r2SCAN gives CsCl-type CoSi (Pm-3m, cubic) ((001)-plane biaxial strain: -1.5%) a net magnetic moment μ of 0.43 μ_B/atom. r²SCAN+rVV10 predicts that ZrCo2Al (I4/mmm) has a net magnetic moment μ of 0.25 μ_B/atom. Experiment gives ZrCo2Al (L2_1, Fm-3m) a saturation moment per atom of 0.152 μB. PBEsol gives Mn3FeNi2 (P4/mmm) a net magnetic moment μ of 1.95 μ_B/atom. PBEsol predicts that AgNi4 (R-3m, rhombohedral) (at the lattice parameters of Pd4Ag) has a net magnetic moment μ of 0.55 μ_B/atom. LDA gives AlMnF5 (Immm, orthorhombic) a net magnetic moment μ of 0.71 μ_B/atom. HSE06+D3(BJ) predicts that V3TaS4Se4 (P3m1, trigonal) has a net magnetic moment μ of 0.31 μ_B/atom. AM05 predicts that MnWV4 (F-43m) has a net magnetic moment μ of 0.28 μ_B/atom. HSE12s predicts that OsCsF6 (R-3m, rhombohedral) ([1-100], [11-20] shear strain component = +1.2%) has a net magnetic moment μ of 0.38 μ_B/atom. HSE06 gives AlNi5 (Cmmm, orthorhombic) a net magnetic moment μ of 0.55 μ_B/atom. LDA+U gives Pb2VI6 (C2/m, monoclinic) a net magnetic moment μ of 0.33 μ_B/atom. PBEsol gives L10 AlMn a net magnetic moment μ of 1.13 μ_B/atom. LDA predicts that RuNO2F6 (Cmmm, orthorhombic) (at 6 gigapascals) has a net magnetic moment μ of 0.30 μ_B/atom. PBEsol+U+SOC predicts that Gd3Rb2TlS6 (C2/m) has a net magnetic moment μ of 1.74 μ_B/atom. TASK predicts that GaCoFeV (F-43m, cubic) (remark: doubtful) has a net magnetic moment μ of 0.52 μ_B/atom. PBEsol+SOC gives Ir5Co3Nb4 (P2/m, monoclinic) a net magnetic moment μ of 0.17 μ_B/atom. PBEsol gives L11 CuNi (R-3m) (remark: doubtful) a net magnetic moment μ of 0.00 μ_B/atom.